DFT results

PBE gives TaVN [P3m1] (on the lattice of TaNbN) a density of states within about 0.2 eV of the Fermi level of 0.540 states/eV per atom, a mean Fermi velocity of 4.092 10⁵ m/s, a Drude plasma energy (mean over directions) of 4.407 eV, a Drude plasma energy (in the basal plane) of 4.320 eV, a Drude plasma energy (along c) of 4.576 eV and a resistivity times mean free path, ρλ (mean over directions) of 11.65 10⁻¹⁶ Ω m².

PBE+D3(BJ) gives Ta₂NbSe₂Te₄ [Cm, monoclinic] a density of states within about 0.2 eV of the Fermi level of 0.344 states/eV per atom.

optB88-vdW gives GaInNAs [R3m, rhombohedral] (4 GPa) a density of states within about 0.2 eV of the Fermi level of 0.242 states/eV per atom.

revPBE predicts that tetragonal BaFe₂As₂ (remark: doubtful) has a density of states within about 0.2 eV of the Fermi level of 0.656 states/eV per atom.

PBE predicts that B27 TiSi has a density of states within about 0.2 eV of the Fermi level of 0.297 states/eV per atom.

rSCAN gives zincblende SnGe (remark: doubtful) a density of states within about 0.2 eV of the Fermi level of 0.014 states/eV per atom.

LDA predicts that AgSiF₆ [P1̄, triclinic] (remark: doubtful: it relaxed to a cell whose proportions differ from the given one's by over 8%) has a density of states within about 0.2 eV of the Fermi level of 1.042 states/eV per atom.

WC gives Cu₃PTe₄ [I4̄2m, tetragonal] ((100)-plane biaxial strain: -2%) a density of states within about 0.2 eV of the Fermi level of 0.234 states/eV per atom.

PBEsol gives antiperovskite La₃AlN a density of states within about 0.2 eV of the Fermi level of 0.522 states/eV per atom.

RPBE predicts that CdSbSnCl [Pmmn, orthorhombic] has a density of states within about 0.2 eV of the Fermi level of 0.242 states/eV per atom.

TPSS gives WMo3N4 [P-3m1] (+2% biaxial strain in the (0001) plane) a density of states within about 0.2 eV of the Fermi level of 0.387 states/eV per atom.

RPBE gives Bi₂P₂S₃ [R3̄m, rhombohedral] a density of states within about 0.2 eV of the Fermi level of 0.252 states/eV per atom.